Computed values

Crystal & Symmetry & System & Theory & Result \\
\hline
Ca$_2$Ge$_3$Ni$_4$P & P4mm & - & DFT (r2SCAN) & V/N 15.8 A^3/atom \\
La$_5$RuTe$_4$ & I4/m & (001) face & r2SCAN+rVV10 & surface energy γ 0.61 J/m2 \\